Calculated properties

S3SeTeZn5 (Imm2, #44) was studied in hybrid DFT (HSE06) (remark: doubtful), where its harmonic average of the effective mass of holes over crystal directions equals 0.482 m_e. Within r2SCAN+D3(BJ)-ATM, KLiO2Tl2 (Cm, #8) is found to have a harmonic average of the effective mass of holes over crystal directions of 1.508 m_e. Pb4SSeTe2 (Pmm2, #25) was studied in vdW-DF-C09, where its harmonic average of the effective mass of holes over crystal directions equals 0.111 m_e. Within WC, Cu3RbSeTe (P3m1, #156) is found to have a harmonic average of the effective mass of holes over crystal directions of 0.447 m_e. F2INa (P6_3/mmc, #194) was studied in DFT (r2SCAN), where its harmonic average of the effective mass of holes over crystal directions equals 0.837 m_e. InBr2I (P63/mmc) was studied in DFT (PBEsol), where its harmonic average of the effective mass of holes over crystal directions equals 1.181 m_e, its elastic constant C11 equals 8.68 GPa, its elastic constant C12 equals 8.11 GPa, its elastic constant C13 equals 15.50 GPa and its elastic constant C33 equals 32.40 GPa. Within DFT (PBEsol), AsB3PSb (Imm2, #44) is found to have a harmonic average of the effective mass of holes over crystal directions of 0.239 m_e, a VRH shear modulus G of 117.0 GPa, a modulus of elasticity (Hill average) of 272.3 GPa, a VRH Poisson's ratio of 0.164 and an empirically predicted hardness H_V of 17.66 GPa. Within WC, Br4LiNaRb2 (P4mm, #99) is found to have a harmonic average of the effective mass of holes over crystal directions of 0.941 m_e and a highest zone-center phonon frequency of the computed cell of 335.3 1/cm. Within r2SCAN+rVV10, Hf2PtSSe5 (P3m1, #156) is found to have a harmonic average of the effective mass of holes over crystal directions of 0.956 m_e. Within r2SCAN+D3(BJ)-ATM, Cd3HgS3Te (Cm, #8) (remark: doubtful) is found to have a harmonic average of the effective mass of holes over crystal directions of 0.237 m_e. BrCl3CsCu2Rb (Cm, #8) was studied in DFT (PBEsol) (remark: doubtful), where its harmonic average of the effective mass of holes over crystal directions equals 3.248 m_e. AgH6LiNaRh (F-43m, #216) was studied in DFT (LDA), where its harmonic average of the effective mass of holes over crystal directions equals 0.765 m_e, its VRH shear modulus G equals 35.79 GPa, its modulus of elasticity (Hill average) equals 91.27 GPa, its highest zone-center phonon frequency of the computed cell equals 2097 1/cm, its VRH Poisson's ratio equals 0.275 and its polycrystalline longitudinal sound velocity equals 4.834 km/s. lanthanum tungsten nitride (Cmcm, #63) was studied in DFT (r2SCAN) (remark: doubtful), where its harmonic average of the effective mass of holes over crystal directions equals 1.226 m_e. Be3CdZn3S7 (R3m) was studied in r2SCAN+D3(BJ)-ATM, where its harmonic average of the effective mass of holes over crystal directions equals 0.799 m_e. Within DFT (LDA), CdSnO3 (P21/m) (remark: doubtful) is found to have a harmonic average of the effective mass of holes over crystal directions of 0.701 m_e. Within DFT (PBEsol), Ba2KO5Sb (Immm, #71) (remark: doubtful) is found to have a harmonic average of the effective mass of holes over crystal directions of 1.756 m_e. Within mTASK, Ba3SSe2 (P-3m1, #164) is found to have a harmonic average of the effective mass of holes over crystal directions of 0.706 m_e. Within DFT (r2SCAN), F6Ga2KRb (P1, #1) (remark: doubtful) is found to have a harmonic average of the effective mass of holes over crystal directions of 5.116 m_e. titanium orthosilicate (P6_3mc, #186) was studied in hybrid DFT (HSE06) (remark: doubtful), where its harmonic average of the effective mass of holes over crystal directions equals 1.705 m_e. NaLaTi2O6 (R3) was studied in DFT (r2SCAN), where its harmonic average of the effective mass of holes over crystal directions equals 2.449 m_e, its VRH shear modulus G equals 65.72 GPa, its modulus of elasticity (Hill average) equals 172.5 GPa, its elastic constant C11 equals 296.5 GPa and its elastic constant C12 equals 127.4 GPa. CdLiRbTe2 (I-4m2, #119) was studied in M11-L (remark: doubtful), where its harmonic average of the effective mass of holes over crystal directions equals 1.039 m_e. CsRbSSb2Te3 (P1, #1) was studied in AM05 (remark: doubtful), where its harmonic average of the effective mass of holes over crystal directions equals 2.196 m_e. Zn2SnSiP4 (I-4) was studied in DFT (r2SCAN), where its harmonic average of the effective mass of holes over crystal directions equals 0.256 m_e and its highest zone-center phonon frequency of the computed cell equals 458.4 1/cm. RbZnI3 (Cmc21) was studied in DFT (r2SCAN) (remark: doubtful), where its harmonic average of the effective mass of holes over crystal directions equals 1.566 m_e.